DFT results

monoclinic Cd3ZnS2Te2 (space group Pm, monoclinic) by DFT-r2SCAN (remark: doubtful: it includes the strain energy of another functional's geometry) -> formation energy -0.7 eV per atom
ZrSnSi4C2Ge4 (space group Pmm2), 1 + 1 superlattice by DFT-PBEsol -> formation energy 0.2 eV per atom
trigonal NbWAl10 (space group P312, trigonal), (1+1) SL by DFT-PBE (remark: doubtful: it includes the strain energy of another functional's geometry) -> formation energy -0.2 eV per atom
CoTe2, sheet, double layer, interlayer rotation 180°, Te–Te eclipsed across the interface by DFT-r2SCAN -> electron work function 5.1 eV
Hf2S2SeTe (space group Cm) by r²SCAN+D3(BJ) -> mean nearest-neighbour (NN) distance of hafnium for a coordination number of 6 2.653 angstrom
WSe2, sheet, bilayer, parallel stacking, Se above a hollow site by DFT (LDA) -> adhesion energy between the two layers 0.201 J m⁻²
Bi2Te2S, sheet, bilayer, parallel stacking, Te over Te by PBE+D3(BJ) -> ionisation energy 5.2 eV
orthorhombic ordered In0.5Ga0.5P (space group Pmc2_1, orthorhombic), (1+1) SL by DFT-PBE -> atomic volume 24 A^3/atom
Co4Mn2TiSb (space group P4/mmm), 1 + 1 superlattice by PET-OMat-S (machine-learned potential) -> atomic volume 13 A^3/atom
monoclinic YScAlInN4 (space group Cm, monoclinic), (1+1) SL by DFT-r2SCAN -> atomic volume 12 A^3/atom
WSeTe, sheet, 180°-twisted bilayer with Se in the hollow position by DFT-HSE06 (remark: doubtful) -> conduction band minimum below the vacuum level 3.0 eV
GaSe, sheet by DFT (LDA) -> ionisation energy 6.1 eV
trigonal Ti4AlGaC2 (space group P-3m1, trigonal), (2+2) SL by PET-OMAD-S (machine-learned potential) -> K_0 133 GPa
rhombohedral Hf2ZrSnH8 (space group R-3m, rhombohedral), (1+1) SL by r²SCAN+SOC -> DOS near E_F (about ±0.4 eV) 0.244 states/eV per atom
Zr2CN (space group C2/m) by DFT-PBE -> DOS near E_F (about ±0.4 eV) 0.258 states/eV per atom
TiMoSiGe (space group P3m1), 3 + 3 superlattice by PET-OMAD-S (machine-learned potential) -> atomic volume 15 A^3/atom